Relaxed structures from a DFT study of Zn on Si's site next to interstitial Cr in Si (Fd-3m)

They can include metastable forms and reference structures, such as a clean host or a free molecule. Learned potentials proposed many of the starting structures, and made any amorphous part.

A periodic cell (CrSi255Zn, charge +1, net moment 3 μB), relaxed in r2SCAN:
257
Lattice="-10.8885 10.8885 10.8885 10.8885 -10.8885 10.8885 10.8885 10.8885 -10.8885" pbc="T T T"
Si 9.53 9.528 -9.527
Si 10.888 8.164 -8.165
Si 8.175 10.879 -8.155
Si 9.525 6.806 -6.804
Si 10.887 5.447 -5.443
Si 8.162 8.165 -5.446
Si 8.164 13.609 -5.44
Si 4.082 4.082 -4.084
Si 9.52 4.088 -4.086
Si 14.967 4.091 -4.081
Si 6.8 6.805 -4.086
Si 12.247 6.808 -4.083
Si 9.524 9.528 -4.085
Si 6.802 12.247 -4.083
Si 4.083 14.969 -4.085
Si 5.444 2.722 -2.722
Si 10.876 2.731 -2.713
Si 2.722 5.442 -2.723
Si 8.162 5.446 -2.722
Si 13.608 5.449 -2.719
Si 5.443 8.165 -2.723
Si 10.885 8.167 -2.722
Si 8.166 10.888 -2.722
Si 5.443 13.61 -2.722
Si 2.722 16.33 -2.722
Si 4.084 1.36 -1.359
Si 14.969 1.379 -1.359
Si 1.362 4.082 -1.36
Si 6.806 4.08 -1.362
Si 12.249 4.087 -1.361
Si 4.083 6.803 -1.362
Si 9.526 6.805 -1.362
Si 6.804 9.526 -1.362
Si 4.081 12.249 -1.362
Si 0.004 -0.002 0.002
Si 5.445 -0.001 0.001
Si 2.722 2.722 0.001
Si 8.168 2.718 0.001
Si 13.597 2.722 0.013
Si 5.444 5.442 0
Si 10.886 5.445 0.002
Si 0.009 5.454 -0.003
Si 2.721 8.166 -0.003
Si 8.165 8.166 -0.001
Si 5.436 10.881 -0.003
Si 2.721 13.61 -0.001
Si 8.146 13.591 0
Si 0 16.331 0.002
Si 16.413 0.081 0.052
Si 15.02 -1.312 1.34
Si 4.084 -1.361 1.364
Si 1.363 1.361 1.363
Si 6.807 1.357 1.362
Si 12.24 1.362 1.37
Si 17.766 1.433 1.398
Si -1.342 4.103 1.367
Si 4.084 4.082 1.362
Si 9.526 4.081 1.36
Si 14.972 4.086 1.361
Si 1.365 6.81 1.361
Si 6.805 6.804 1.359
Si 12.254 6.805 1.356
Si -1.362 9.529 1.362
Si 4.079 9.523 1.358
Si 9.526 9.526 1.359
Si 1.359 12.25 1.359
Si 6.791 12.236 1.359
Si 4.081 14.971 1.359
Si 1.36 17.699 1.357
Si 5.445 -2.722 2.724
Si 2.722 0 2.725
Si 8.171 -0.005 2.719
Si 13.605 -0.011 2.707
Si 0.002 2.721 2.723
Si 5.443 2.718 2.72
Si 10.881 2.725 2.729
Si 16.323 2.731 2.734
Si -2.723 5.447 2.723
Si 2.719 5.443 2.722
Si 8.165 5.444 2.719
Si 13.608 5.445 2.724
Si -0.002 8.164 2.722
Si 5.441 8.164 2.718
Si 10.898 8.169 2.712
Si 2.719 10.886 2.718
Si 8.163 10.888 2.72
Si -0.001 13.61 2.719
Si 5.443 13.608 2.72
Si -2.72 16.326 2.729
Si 2.724 16.343 2.712
Si 10.848 -2.749 2.762
Si 4.081 -4.081 4.084
Si 9.493 -4.092 4.118
Si 1.36 -1.36 4.084
Si 6.805 -1.361 4.084
Si 12.244 -1.377 4.075
Si 17.682 -1.364 4.081
Si -1.357 1.364 4.09
Si 4.083 1.363 4.087
Si 9.526 1.356 4.085
Si 14.968 1.35 4.081
Si -4.08 4.088 4.09
Si 1.361 4.082 4.085
Si 6.808 4.076 4.079
Si 12.25 4.081 4.084
Si -1.362 6.806 4.085
Si 4.083 6.805 4.08
Si 9.547 6.799 4.064
Si -4.082 9.528 4.087
Si 1.361 9.528 4.08
Si 6.803 9.524 4.076
Si 4.079 12.248 4.076
Si 9.524 12.241 4.086
Si -1.369 12.253 4.079
Si 1.354 14.991 4.064
Si 6.796 14.969 4.086
Si 5.443 -5.442 5.448
Si 16.327 -5.44 5.439
Si 2.721 -2.721 5.445
Si 13.607 -2.725 5.445
Si 0.002 0 5.448
Si 5.443 0 5.445
Si 10.892 -0.005 5.439
Si 16.328 -0.004 5.445
Si 2.72 2.724 5.448
Si 8.164 2.718 5.446
Si 13.609 2.718 5.442
Si -5.445 5.446 5.448
Si -0.007 5.438 5.442
Si 5.434 5.433 5.435
Si 10.891 5.444 5.445
Si -2.72 8.165 5.448
Si 2.708 8.153 5.445
Si 8.2 8.177 5.41
Si -5.444 10.888 5.445
Si -0.012 10.879 5.435
Si 5.452 10.897 5.442
Si -2.727 13.609 5.446
Si 2.732 13.645 5.41
Si 10.881 -5.451 5.454
Si 8.146 -2.722 5.464
Si 6.877 6.769 6.733
Si 1.324 12.322 6.733
Si 9.524 -6.808 6.814
Si 6.791 -4.081 6.819
Si 12.246 -4.086 6.807
Si 4.081 -1.36 6.806
Si 9.526 -1.361 6.805
Si 14.967 -1.365 6.806
Si 1.36 1.364 6.81
Si 6.802 1.361 6.808
Si 12.249 1.357 6.803
Si -1.363 4.082 6.811
Si 4.079 4.086 6.817
Si 9.531 4.076 6.802
Si -4.081 6.805 6.81
Si 1.352 6.796 6.805
Si 12.251 6.804 6.805
Si -6.804 9.526 6.806
Si -1.359 9.524 6.817
Si 4.08 9.525 6.787
Si 9.534 9.524 6.807
Si -4.084 12.247 6.808
Si 6.81 12.255 6.8
Si 5.524 8.114 8.086
Si 2.67 10.969 8.086
Si 10.891 -8.169 8.167
Si 8.163 -5.442 8.167
Si 5.436 -2.719 8.174
Si 10.886 -2.722 8.166
Si 2.721 0.001 8.168
Si 8.166 0 8.167
Si 13.609 -0.001 8.166
Si 0.003 2.727 8.171
Si 5.439 2.721 8.171
Si 10.89 2.718 8.167
Si -2.717 5.448 8.171
Si 8.175 5.433 8.176
Si 2.716 5.46 8.177
Si -5.444 8.165 8.168
Si 0.015 8.161 8.177
Si 10.892 8.164 8.169
Si -8.164 10.881 8.174
Si -2.723 10.884 8.171
Si 8.168 10.897 8.158
Si 5.452 13.613 8.158
Si 9.534 -9.529 9.531
Si 6.803 -6.798 9.531
Si 4.079 -4.08 9.532
Si 9.526 -4.081 9.529
Si 1.358 -1.36 9.527
Si 6.804 -1.36 9.529
Si 12.247 -1.361 9.526
Si -1.363 1.362 9.528
Si 4.079 1.361 9.532
Si 9.524 1.363 9.527
Si -4.083 4.082 9.528
Si 1.356 4.091 9.544
Si 6.794 4.086 9.531
Si 12.248 4.083 9.526
Si -6.804 6.803 9.527
Si -1.354 6.801 9.544
Si 4.131 6.827 9.479
Si 9.53 6.806 9.527
Si -9.525 9.523 9.532
Si -4.084 9.523 9.532
Si 6.823 9.525 9.53
Si 1.382 9.576 9.479
Si -1.359 12.238 9.531
Cr 3.987 9.432 9.623
Si 8.2 -8.132 10.878
Si 5.441 -5.44 10.891
Si 2.721 -2.719 10.889
Si 8.165 -2.721 10.889
Si -0.002 0.001 10.889
Si 5.443 0.001 10.89
Si 10.885 0 10.888
Si 2.718 2.722 10.892
Si 8.162 2.725 10.89
Si -5.444 5.443 10.889
Si -0.04 5.404 10.916
Si 5.433 5.46 10.894
Si -8.164 8.166 10.889
Si -2.723 8.163 10.892
Si 8.166 8.153 10.902
Si 0.015 10.878 10.894
Zn 2.578 8.023 11.032
Si 9.525 4.082 12.249
Si 6.805 -4.081 12.251
Si 4.083 -1.36 12.252
Si 1.357 1.36 12.253
Si 6.8 1.364 12.25
Si -1.396 4.049 12.258
Si 4.066 4.091 12.254
Si 1.266 6.711 12.344
Si -4.085 6.802 12.253
Si 6.805 6.796 12.259
Si -1.354 9.511 12.254
Si 5.444 -2.722 13.613
Si 2.722 0.001 13.613
Si 8.162 0 13.609
Si -0.007 2.713 13.617
Si 5.439 2.727 13.607
Si -2.732 5.438 13.617
Si 5.433 8.161 13.595
Si 2.694 5.404 13.651
Si 4.084 -4.084 14.973
Si 1.362 -1.362 14.973
Si 4.082 1.362 14.973
Si 1.352 4.049 15.006
Si 6.8 4.082 14.973
Si 4.066 6.801 14.964
Si 2.722 -2.723 16.333
Si 0.002 -0.001 16.336
Si -2.719 2.726 16.329
Si 2.722 2.702 16.353
Si 1.363 1.348 17.707

A periodic cell (CrSi255Zn, net moment 4 μB), relaxed in r2SCAN:
257
Lattice="-10.8885 10.8885 10.8885 10.8885 -10.8885 10.8885 10.8885 10.8885 -10.8885" pbc="T T T"
Si 9.526 9.528 -9.527
Si 10.888 8.168 -8.167
Si 9.528 6.817 -6.794
Si 9.526 12.247 -6.804
Si 10.887 5.447 -5.44
Si 8.163 8.173 -5.44
Si 8.165 13.608 -5.443
Si 9.525 4.085 -4.082
Si 6.801 6.807 -4.085
Si 12.252 6.808 -4.083
Si 9.528 9.53 -4.085
Si 6.803 12.246 -4.083
Si 4.104 14.994 -4.08
Si 5.437 2.727 -2.723
Si 10.886 2.722 -2.722
Si 16.334 2.725 -2.723
Si 8.163 5.447 -2.722
Si 13.613 5.446 -2.724
Si 5.44 8.169 -2.724
Si 10.89 8.17 -2.725
Si 8.166 10.885 -2.725
Si 5.44 13.605 -2.724
Si 4.081 1.362 -1.362
Si 9.526 1.359 -1.362
Si 6.807 4.079 -1.362
Si 12.25 4.087 -1.365
Si 4.093 6.791 -1.368
Si 9.527 6.811 -1.367
Si 6.805 9.525 -1.363
Si 9.528 12.241 -1.367
Si 4.072 12.25 -1.353
Si 1.361 14.961 -1.353
Si 6.801 14.966 -1.363
Si 4.077 17.691 -1.363
Si 1.42 9.464 -1.266
Si -0.002 0.002 0.001
Si 5.442 0.001 -0.002
Si 2.719 2.724 -0.002
Si 8.166 2.719 -0.001
Si 13.611 2.723 -0.007
Si 5.449 5.436 0.003
Si 10.888 5.452 -0.01
Si 8.166 8.166 0
Si -0.005 10.884 0.034
Si 5.446 10.886 -0.001
Si 2.72 13.609 0.012
Si 8.167 13.598 -0.012
Si 5.44 16.329 -0.006
Si 2.709 19.056 -0.012
Si 2.793 8.132 0.064
Si 9.529 4.092 1.347
Si 1.362 1.361 1.363
Si 6.809 1.354 1.363
Si 12.25 1.362 1.352
Si 17.698 1.361 1.354
Si -1.36 4.081 1.364
Si 4.084 4.078 1.362
Si 14.971 4.083 1.356
Si 1.355 6.795 1.37
Si 6.808 6.803 1.363
Si 12.249 6.81 1.354
Si -1.373 9.516 1.374
Si 4.115 9.535 1.395
Si 9.527 9.526 1.362
Si 6.805 12.248 1.358
Si 1.363 12.252 1.377
Si -1.354 15.004 1.395
Si 4.083 14.972 1.365
Si 1.359 17.694 1.358
Si 10.88 -2.722 2.728
Si 16.326 -2.72 2.721
Si 2.726 0 2.722
Si 8.166 -0.008 2.728
Si 13.616 -0.004 2.701
Si 19.052 0 2.723
Si -0.001 2.72 2.724
Si 5.446 2.715 2.722
Si 10.884 2.729 2.701
Si 16.339 2.724 2.714
Si -2.721 5.442 2.724
Si 2.725 5.437 2.727
Si 8.168 5.439 2.721
Si 13.612 5.451 2.714
Si 0.002 8.163 2.73
Si 5.463 8.161 2.742
Si 10.888 8.164 2.723
Si -2.726 10.89 2.73
Si 2.724 10.885 2.735
Si 8.167 10.889 2.722
Si -0.004 13.613 2.735
Si 5.443 13.604 2.722
Si 2.715 16.332 2.722
Si -2.728 16.352 2.742
Si 14.964 -4.08 4.082
Si 1.364 -1.361 4.082
Si 6.779 -1.388 4.05
Si 17.688 -1.361 4.084
Si 12.252 -1.341 4.068
Si 4.094 1.353 4.09
Si 9.547 1.365 4.068
Si 14.981 1.354 4.064
Si -4.081 4.082 4.084
Si 1.362 4.077 4.087
Si 6.808 4.076 4.082
Si 12.242 4.093 4.064
Si -1.361 6.801 4.087
Si 4.085 6.801 4.088
Si 9.527 6.8 4.084
Si -4.087 9.527 4.087
Si 1.361 9.523 4.091
Si 6.816 9.529 4.094
Si 12.247 9.527 4.084
Si -1.366 12.249 4.091
Si 4.083 12.248 4.089
Si -4.087 14.974 4.088
Si 1.359 14.972 4.089
Si 6.801 14.967 4.078
Si 4.078 17.69 4.078
Si 10.873 -5.426 5.444
Si 16.325 -5.44 5.444
Si 8.088 -2.8 5.372
Si 2.725 -2.722 5.442
Si 13.592 -2.717 5.432
Si 0.002 0 5.443
Si 5.462 -0.016 5.444
Si 10.897 0.01 5.418
Si 16.326 0 5.446
Si 2.728 2.716 5.444
Si 8.171 2.705 5.432
Si 13.665 2.777 5.403
Si 0.001 5.44 5.446
Si 5.448 5.437 5.444
Si 10.888 5.438 5.446
Si -5.431 5.458 5.441
Si -2.72 8.169 5.445
Si 2.724 8.162 5.448
Si 8.172 8.164 5.449
Si 13.607 8.166 5.445
Si -0.005 10.884 5.448
Si 5.447 10.888 5.449
Si -2.727 13.613 5.448
Si 2.709 13.598 5.448
Si 5.415 16.303 5.44
Zn 9.428 -1.462 6.632
Si 12.306 1.418 6.722
Si 9.524 -6.798 6.805
Si 14.963 -6.798 6.806
Si 6.773 -4.115 6.778
Si 12.224 -4.049 6.813
Si 4.09 -1.364 6.805
Si 14.956 -1.369 6.798
Si 6.839 1.336 6.813
Si 1.364 1.359 6.804
Si -1.362 4.079 6.806
Si 4.09 4.075 6.806
Si 9.518 4.068 6.798
Si -4.077 6.812 6.807
Si 1.362 6.8 6.807
Si 6.807 6.802 6.803
Si 12.245 6.803 6.805
Si -1.363 9.526 6.808
Si 4.085 9.525 6.807
Si 9.529 9.529 6.804
Si 1.353 12.242 6.808
Si -4.089 12.251 6.807
Si 6.807 12.252 6.805
Si 4.065 14.954 6.804
Cr 10.812 -0.076 8.105
Si 10.885 -8.162 8.163
Si 8.162 -5.431 8.158
Si 13.593 -5.432 8.159
Si 5.457 -2.726 8.157
Si 10.893 -2.692 8.219
Si 2.726 -0.003 8.163
Si 8.196 0.006 8.219
Si 13.603 0.003 8.164
Si 0.002 2.719 8.165
Si 5.456 2.705 8.159
Si 10.891 2.716 8.163
Si -2.724 5.441 8.166
Si 2.726 5.438 8.165
Si 8.169 5.44 8.165
Si 13.604 5.441 8.165
Si -5.448 8.165 8.166
Si -0.001 8.162 8.167
Si 5.446 8.163 8.166
Si 10.884 8.166 8.163
Si -2.726 10.888 8.167
Si 2.722 10.886 8.167
Si 8.17 10.89 8.164
Si 9.529 -9.525 9.526
Si 6.81 -6.799 9.523
Si 12.246 -6.801 9.525
Si 4.09 -4.078 9.523
Si 9.526 -4.072 9.533
Si 1.363 -1.359 9.526
Si 6.817 -1.363 9.532
Si 4.087 1.358 9.525
Si 1.362 4.081 9.527
Si 6.791 4.094 9.521
Si -1.363 6.802 9.528
Si 4.079 6.807 9.526
Si 9.525 6.805 9.526
Si -4.087 9.526 9.527
Si 1.359 9.526 9.527
Si 6.81 9.527 9.521
Si 12.241 9.529 9.521
Si 4.086 12.25 9.524
Si 9.464 1.421 9.622
Si 8.168 -8.163 10.885
Si 5.444 -5.444 10.886
Si 10.882 -5.446 10.887
Si 2.725 -2.72 10.884
Si 8.159 -2.73 10.899
Si 0.001 -0.001 10.889
Si 5.443 -0.006 10.886
Si 2.724 2.72 10.886
Si 0 5.442 10.887
Si 5.435 5.45 10.891
Si 10.886 5.447 10.887
Si -2.725 8.164 10.887
Si 2.719 8.166 10.888
Si 8.165 8.167 10.888
Si -0.003 10.886 10.887
Si 5.451 10.888 10.879
Si 8.132 2.794 10.952
Si -1.363 4.066 12.23
Si -4.089 6.8 12.242
Si -6.823 9.526 12.23
Si -1.364 9.525 12.248
Si 4.091 9.529 12.235
Si 6.8 -4.088 12.257
Si 4.081 -1.359 12.252
Si 1.361 1.362 12.251
Si 6.795 1.356 12.258
Si 4.077 4.084 12.251
Si 1.354 6.81 12.252
Si 6.802 6.809 12.251
Si 5.441 -2.721 13.612
Si 2.72 0 13.612
Si 0 2.726 13.61
Si 5.437 2.726 13.616
Si -2.725 5.418 13.581
Si 2.715 5.447 13.61
Si -5.471 8.164 13.581
Si -1.388 6.78 14.939
Si 4.081 -4.081 14.972
Si -1.361 1.364 14.97
Si 4.077 1.363 14.975
Si 1.352 4.095 14.978
Si -0.001 0.002 16.331
Si 5.439 0.001 16.335
Si -2.723 2.725 16.331
Si 2.716 2.728 16.332
Si 4.079 -1.361 17.695
Si 1.358 1.364 17.693
Si 2.718 0.002 19.054

A periodic cell (CrSi255Zn, charge -1, net moment 5 μB), relaxed in r2SCAN:
257
Lattice="-10.8885 10.8885 10.8885 10.8885 -10.8885 10.8885 10.8885 10.8885 -10.8885" pbc="T T T"
Si 9.527 9.527 -9.527
Si 10.89 8.167 -8.166
Si 8.165 10.888 -8.166
Si 9.527 6.81 -6.802
Si 9.527 12.241 -6.796
Si 5.441 5.449 -5.443
Si 10.888 5.445 -5.445
Si 8.164 8.169 -5.443
Si 4.091 4.078 -4.08
Si 9.527 4.083 -4.083
Si 6.802 6.808 -4.082
Si 12.25 6.807 -4.085
Si 9.527 9.528 -4.083
Si 6.802 12.249 -4.084
Si 4.099 14.988 -4.086
Si 10.887 2.722 -2.721
Si 16.334 2.722 -2.724
Si 2.73 5.442 -2.729
Si 8.165 5.445 -2.723
Si 13.61 5.446 -2.723
Si 5.439 8.168 -2.724
Si 10.889 8.17 -2.725
Si 8.164 10.887 -2.724
Si 5.441 13.61 -2.722
Si 2.721 16.33 -2.722
Si 9.528 1.361 -1.358
Si 14.974 1.362 -1.363
Si 1.379 4.072 -1.364
Si 6.807 4.081 -1.36
Si 12.25 4.086 -1.363
Si 4.083 6.804 -1.36
Si 9.527 6.812 -1.368
Si 6.802 9.526 -1.363
Si 4.074 12.242 -1.369
Si 9.527 12.247 -1.365
Si 6.804 14.97 -1.363
Si 4.081 17.692 -1.363
Si 0 0 0
Si 5.449 -0.001 0.003
Si 10.888 0 0.005
Si 2.732 2.714 0.003
Si 8.166 2.721 0.003
Si 13.611 2.723 -0.003
Si 5.445 5.445 0
Si 10.888 5.455 -0.011
Si 2.73 8.174 0.003
Si 8.165 8.167 -0.001
Si 5.441 10.887 -0.005
Si 2.719 13.608 -0.006
Si 8.167 13.606 -0.006
Si 2.717 19.056 -0.006
Si 0.039 5.389 0.056
Si 9.53 4.099 1.345
Si 9.528 -1.36 1.37
Si 1.364 1.357 1.364
Si 6.813 1.354 1.37
Si 12.253 1.365 1.359
Si 17.696 1.362 1.358
Si -1.363 4.059 1.386
Si 4.089 4.08 1.364
Si 14.972 4.084 1.361
Si 1.379 6.809 1.372
Si 6.807 6.804 1.363
Si 12.25 6.808 1.358
Si 4.091 9.524 1.366
Si 9.527 9.528 1.361
Si 1.356 12.245 1.354
Si 6.804 12.244 1.353
Si -1.365 14.979 1.366
Si 4.08 14.969 1.355
Si 1.355 17.693 1.353
Si 5.441 -2.715 2.714
Si 10.886 -2.716 2.74
Si 16.329 -2.722 2.723
Si 2.727 -0.001 2.723
Si 8.172 -0.002 2.74
Si 13.632 -0.002 2.7
Si 0.003 2.707 2.738
Si 5.45 2.719 2.725
Si 10.886 2.744 2.7
Si 16.336 2.723 2.721
Si -2.721 5.446 2.722
Si 2.732 5.441 2.73
Si 8.166 5.441 2.723
Si 13.611 5.448 2.721
Si -0.001 8.166 2.717
Si 5.45 8.167 2.727
Si 10.887 8.166 2.723
Si 2.721 10.887 2.717
Si 8.166 10.89 2.722
Si -0.002 13.609 2.717
Si 5.441 13.602 2.712
Si -2.721 16.339 2.727
Si 2.714 16.33 2.712
Si 9.504 -4.081 4.091
Si 14.962 -4.075 4.091
Si 1.364 -1.362 4.084
Si 6.807 -1.384 4.091
Si 17.69 -1.36 4.084
Si 12.269 -1.334 4.063
Si 4.09 1.356 4.088
Si 9.554 1.381 4.063
Si 14.973 1.365 4.079
Si -4.081 4.086 4.082
Si 1.364 4.081 4.088
Si 6.813 4.075 4.091
Si 12.253 4.085 4.079
Si -1.359 6.807 4.082
Si 4.09 6.805 4.089
Si 9.528 6.802 4.084
Si -4.082 9.53 4.082
Si 1.36 9.527 4.08
Si 6.809 9.527 4.086
Si 12.24 9.527 4.092
Si -1.362 12.249 4.08
Si 4.08 12.245 4.08
Si -4.084 14.979 4.089
Si 1.356 14.969 4.08
Si 6.808 14.961 4.065
Si 4.072 17.697 4.065
Si 10.888 -5.428 5.445
Si 2.726 -2.722 5.446
Si 8.166 -2.722 5.45
Si 13.593 -2.716 5.447
Si 0.002 -0.004 5.449
Si 5.46 0 5.445
Si 16.328 0 5.444
Si 10.944 0.056 5.388
Si -2.723 2.722 5.445
Si 2.727 2.721 5.446
Si 8.172 2.705 5.447
Si 13.632 2.744 5.447
Si 0 5.445 5.444
Si 5.449 5.441 5.446
Si 10.888 5.44 5.444
Si -5.433 5.455 5.445
Si -2.719 8.17 5.443
Si 2.722 8.167 5.443
Si 8.168 8.165 5.446
Si -5.444 10.889 5.444
Si -0.005 10.884 5.442
Si 5.444 10.889 5.444
Si -2.722 13.611 5.443
Si 2.706 13.595 5.441
Si 5.388 16.277 5.405
Si 6.741 -4.147 6.72
Zn 9.63 -1.258 6.703
Si 9.53 -6.794 6.802
Si 12.242 -4.081 6.829
Si 4.094 -1.358 6.802
Si 14.962 -1.36 6.805
Si 1.364 1.361 6.806
Si 6.807 1.354 6.829
Si 12.269 1.381 6.779
Si -1.361 4.083 6.805
Si 4.078 4.091 6.809
Si 9.528 4.074 6.805
Si -4.076 6.812 6.806
Si 1.358 6.81 6.806
Si 6.807 6.803 6.807
Si 12.249 6.802 6.804
Si -6.805 9.528 6.805
Si -1.361 9.528 6.806
Si 4.083 9.527 6.805
Si 9.527 9.527 6.805
Si -4.079 12.247 6.806
Si 1.352 12.241 6.806
Si 6.806 12.251 6.803
Si 4.058 14.947 6.807
Cr 8.201 -2.687 8.131
Si 10.887 -8.161 8.167
Si 8.167 -5.439 8.166
Si 5.449 -2.721 8.166
Si 10.882 -2.722 8.166
Si 2.726 -0.001 8.167
Si 8.166 -0.005 8.166
Si 13.593 -0.002 8.161
Si 0.001 2.722 8.166
Si 5.441 2.731 8.159
Si 10.886 2.705 8.161
Si -2.722 5.445 8.168
Si 8.168 5.44 8.165
Si 2.717 5.45 8.165
Si -5.444 8.167 8.168
Si -0.002 8.169 8.168
Si 5.445 8.165 8.166
Si 10.887 8.165 8.164
Si -8.167 10.89 8.166
Si -2.72 10.887 8.168
Si 2.721 10.887 8.167
Si 8.169 10.89 8.163
Si -5.438 13.606 8.165
Si 9.529 -9.526 9.526
Si 6.807 -6.798 9.525
Si 4.09 -4.081 9.526
Si 1.362 -1.359 9.526
Si 12.242 -1.384 9.525
Si 4.072 1.379 9.524
Si 9.504 1.354 9.525
Si 1.355 4.091 9.528
Si 6.804 4.083 9.529
Si 12.242 4.075 9.519
Si -1.363 6.808 9.53
Si 4.081 6.807 9.529
Si 9.526 6.803 9.525
Si -4.081 9.526 9.53
Si 1.36 9.528 9.531
Si 6.812 9.527 9.521
Si 12.246 9.527 9.523
Si -6.798 12.244 9.528
Si 9.613 -4.147 9.591
Si 6.741 -1.275 9.591
Si 8.168 -8.166 10.887
Si 5.444 -5.444 10.889
Si 2.722 -2.72 10.887
Si 8.167 -2.721 10.883
Si 0 0.001 10.888
Si 5.388 0.039 10.944
Si 10.888 0 10.873
Si 2.714 2.732 10.891
Si 8.173 2.731 10.891
Si -5.444 5.445 10.887
Si -0.002 5.449 10.892
Si 5.444 5.446 10.888
Si 10.887 5.441 10.884
Si -2.721 8.168 10.893
Si 2.721 8.167 10.891
Si 8.167 8.165 10.888
Si 5.455 10.888 10.877
Si 6.807 -4.081 12.242
Si 9.53 -1.358 12.238
Si -1.365 4.078 12.242
Si -4.085 6.804 12.25
Si -6.811 9.524 12.242
Si 4.099 9.531 12.234
Si 4.058 -1.362 12.274
Si 1.356 1.365 12.252
Si 6.808 1.379 12.261
Si 4.08 4.09 12.253
Si 1.353 6.814 12.258
Si 6.804 6.807 12.252
Si 5.446 -2.72 13.61
Si 2.706 0.004 13.626
Si 8.166 -0.001 13.606
Si -0.002 2.727 13.612
Si 5.441 2.732 13.619
Si -2.715 5.442 13.602
Si 2.718 5.45 13.614
Si 4.086 -4.081 14.971
Si -1.362 1.365 14.972
Si 4.08 1.365 14.976
Si 1.356 4.091 14.977
Si 2.721 -2.723 16.334
Si -0.005 0.003 16.337
Si -2.723 2.727 16.334
Si 2.721 2.727 16.334
Si 1.36 1.365 17.695
